{"formula": "CsK2MgBr5", "sg": "Immm, #71", "xc": "r2SCAN+rVV10 shifted to the HSE06 gap", "n (E ∥ a, λ = 589 nm)": 1.72, "index of refraction along b at a wavelength of 589 nm": 1.71, "refractive index for 589 nm light polarised parallel to the c-axis": 1.72}
{"formula": "SrLa3Mg4", "sg": "Pmmm, #47", "xc": "r²SCAN", "C11 [GPa]": 40.1, "C12 [GPa]": 25.5, "C13 [GPa]": 25.4, "C22 [GPa]": 64.3, "C23 [GPa]": 1.3, "C33 [GPa]": 64.8}
{"formula": "Sc2Pt4AlSn", "sg": "Amm2, #38", "xc": "r²SCAN", "d_NN(Pt–Al) [Å]": 2.58, "d_NN(Pt–Sn) [Å]": 2.65, "d_NN(Sc–Pt) [Å]": 2.83}
{"formula": "NbZn4", "sg": "Imma, #74", "xc": "r²SCAN", "n(Nb 4d) per atom summed over filled states": 5.3, "niobium 4d band centre (filled states only, Fermi level at zero) [eV]": -2.09, "n(Zn 3d) per atom summed over filled states": 10, "zinc 3d band centre (filled states only, Fermi level at zero) [eV]": -7.64}
{"formula": "CsRbZnSn", "sg": "P21/m", "xc": "r²SCAN", "energy offset between the first and second valence bands [eV]": 0.53}
{"formula": "Ag2AuZn4", "sg": "Cmmm, #65", "xc": "r²SCAN", "calculated fundamental gap including spin–orbit effects [eV]": 0.00}
{"formula": "NbAsO4", "sg": "Pna21", "xc": "r²SCAN", "n(Nb 4d) per atom summed over filled states": 2.5, "occupied Nb 4d band center relative to the valence band maximum [eV]": -3.67, "n(As 4s) per atom summed over filled states": 1.5, "occupied As 4s band center relative to the valence band maximum [eV]": -7.01, "n(As 4p) per atom summed over filled states": 1.6, "occupied As 4p band center relative to the valence band maximum [eV]": -4.03}
{"formula": "CuNb4Se8", "sg": "C2/m, #12", "xc": "r2SCAN+rVV10", "reflectivity at 450 nm [%]": 41, "reflectivity at 550 nm [%]": 38, "reflectivity at 633 nm [%]": 36, "reflectivity at 650 nm [%]": 35}
{"formula": "Li2Cu2PuSe4", "sg": "C2/m, #12", "xc": "r²SCAN", "average volume of lithium atoms by Bader partitioning [Å^3]": 4.4, "average volume of copper atoms by Bader partitioning [Å^3]": 13.9, "average volume of plutonium atoms by Bader partitioning [Å^3]": 19.4, "average volume of selenium atoms by Bader partitioning [Å^3]": 32.8}
{"formula": "FrK2Au3Bi2", "sg": "R-3m, #166", "xc": "r2SCAN+rVV10", "volume per atom [Å3/atom]": 32.4}
{"formula": "Y2CoGa", "sg": "Amm2, #38", "xc": "r²SCAN", "magnetic moment at the Co site [μ_B]": 1.56}
{"formula": "Co2NiZnN", "sg": "P4/mmm, #123", "xc": "r²SCAN", "n(N 2p) per atom summed over filled states": 4.4, "nitrogen 2p band centre (filled states only, Fermi level at zero) [eV]": -7.26}
{"formula": "TiNiRuGa", "sg": "F-43m, #216", "xc": "r²SCAN", "saturation magnetisation μ_0M_s [T]": 0.18, "P(E_F) [%]": 20}
{"formula": "ScMn2Si2", "sg": "Pbcm, #57", "xc": "r²SCAN", "Sc 3d contribution to N(E_F) in states per eV per Sc atom": 0.47, "Mn 3d contribution to N(E_F) in states per eV per Mn atom": 0.69, "Si 3p contribution to N(E_F) in states per eV per Si atom": 0.13}
{"formula": "Y4In", "sg": "C2/m, #12", "xc": "r²SCAN", "density of states at the Fermi energy [per eV per atom]": 0.79}
{"formula": "HfTa2Ga4", "sg": "I4/mmm, #139", "xc": "r²SCAN", "wavelength of the reflectance dip [nm]": 510, "R_min at the reflectivity dip [%]": 45}
{"formula": "Mg2AgAl", "sg": "Amm2", "xc": "r²SCAN", "unscreened plasma frequency [eV]": 6.51, "root mean square (RMS) electron velocity on the Fermi surface [×10⁵ m/s]": 10.2, "product of resistivity and mean free path [×10⁻¹⁶ Ω m²]": 12.4, "minimum plasma frequency [eV]": 5.45, "Drude plasma energy (maximum over directions) [eV]": 7.32, "resistivity–mean free path product along the best axis [×10⁻¹⁶ Ω m²]": 10.0}
{"formula": "Sr11InSb9", "sg": "Iba2", "xc": "r2SCAN+rVV10", "energy offset between the first and second valence bands [eV]": 0.12}
{"formula": "Ca3Mg4Zn4", "sg": "Immm", "xc": "r²SCAN", "C11 [GPa]": 48.3, "C12 [GPa]": 40.5, "C13 [GPa]": 27.9, "C22 [GPa]": 55.6, "C23 [GPa]": 19.2, "C33 [GPa]": 74.6}
{"formula": "TaNb12In3", "sg": "Pmmm, #47", "xc": "r²SCAN", "calculated bandgap energy [eV]": 0.00}
{"formula": "Sr6BiSb2As", "sg": "P2_1/c, #14", "xc": "r2SCAN+rVV10 shifted to the HSE06 gap", "index of refraction at 589 nm along a principal axis tilted 11° from a": 3.46, "index of refraction along b at a wavelength of 589 nm": 3.56, "refractive index at 589 nm at 46° to the c axis": 3.77}
{"formula": "ScMn2Pd8", "sg": "C2/m", "xc": "r²SCAN", "density of states at the Fermi energy [per eV per atom]": 0.31}
{"formula": "DyTl", "sg": "Pm-3m", "xc": "r²SCAN", "imaginary part of the dielectric constant due to interband transitions at 3 eV": 10, "imaginary part of the dielectric constant due to interband transitions at 5 eV": 8.0}
{"formula": "RbBaUO4", "sg": "I4mm", "xc": "r2SCAN+U", "largest sphere-integrated spin magnetic moment [μ_B]": 0.87}
{"formula": "RbNpCl5", "sg": "C2/c", "xc": "HSE06", "calculated minimum direct band gap [eV]": 3.28}
{"formula": "VCoRuAl", "sg": "F-43m, #216", "xc": "r²SCAN", "average volume of vanadium atoms by Bader partitioning [Å^3]": 9.3, "average volume of cobalt atoms by Bader partitioning [Å^3]": 14.2, "average volume of ruthenium atoms by Bader partitioning [Å^3]": 21.3, "average volume of aluminum atoms by Bader partitioning [Å^3]": 5.4}
{"formula": "Fe3(BO3)F3", "sg": "P63/m", "xc": "r2SCAN+U", "Bader partial charge averaged over Fe sites [e]": 1.55, "Bader partial charge averaged over B sites [e]": 2.41, "Bader partial charge averaged over O sites [e]": -1.55, "Bader partial charge averaged over F sites [e]": -0.80}
{"formula": "LiY5Se8", "sg": "F-43m", "xc": "r2SCAN+rVV10", "electron effective mass m* [m₀]": 0.54}
{"formula": "Ni3Cu", "sg": "P4/mmm, #123", "xc": "r²SCAN", "Bader partial charge averaged over Ni sites [e]": -0.01, "Bader partial charge averaged over Cu sites [e]": 0.02}
{"formula": "Zr2Cu4As5", "sg": "I4/mmm, #139", "xc": "r²SCAN", "n(Zr 4d) per atom summed over filled states": 3.1, "zirconium 4d band centre (filled states only, Fermi level at zero) [eV]": -3.39, "n(Cu 3d) per atom summed over filled states": 9.7, "copper 3d band centre (filled states only, Fermi level at zero) [eV]": -3.43, "n(As 4s) per atom summed over filled states": 1.6, "arsenic 4s band centre (filled states only, Fermi level at zero) [eV]": -11.94}
{"formula": "Y3MgAl8", "sg": "R3m", "xc": "r²SCAN", "reflectivity at 450 nm [%]": 60, "reflectivity at 550 nm [%]": 65, "reflectivity at 633 nm [%]": 63, "reflectivity at 650 nm [%]": 62}
{"formula": "VPd3", "sg": "I4/mmm, #139", "xc": "r²SCAN", "volume per atom [Å3/atom]": 14.6}